Calculations on a pair made of a substitutional P impurity and a substitutional As impurity (P_Ge–As_Ge) in diamond-cubic Ge (experimental lattice constants, q = 0) with DFT (r2SCAN) (remark: such values missed their lab check; one k-point can split like atoms by about 0.3 eV) yield a mean initial-state Ge 2p binding energy shift of 3 atoms at 2.6 Å from the defect centre, relative to the pristine crystal of 0.11 eV, a mean initial-state Ge 2p binding energy shift of 3 atoms at 3.7 Å from the defect centre, relative to the pristine crystal of 0.15 eV, a mean initial-state Ge 2p binding energy shift of 3 atoms at 4.4 Å from the defect centre, relative to the pristine crystal of -0.14 eV, a mean initial-state Ge 2p binding energy shift of 2 atoms at 4.5 Å from the defect centre, relative to the pristine crystal of 0.03 eV and a mean initial-state Ge 2p binding energy shift of 3 atoms at 5.0 Å from the defect centre, relative to the pristine crystal of -0.04 eV.

Calculations on interstitial B in zinc-blende SiGe (F-43m) (an ordered alloy, charge +1) with DFT (r2SCAN) (remark: such values missed their lab check; one k-point can split like atoms by about 0.3 eV) yield a mean initial-state Ge 2p binding energy shift of 3 atoms at 2.2 Å from the defect centre, relative to the pristine crystal of 0.78 eV, a Ge 2p binding energy shift relative to defect-free bulk in the initial-state approximation (single atom 3.2 Å from the defect centre) of 0.46 eV and a mean initial-state Ge 2p binding energy shift of 3 atoms at 3.8 Å from the defect centre, relative to the pristine crystal of 0.36 eV.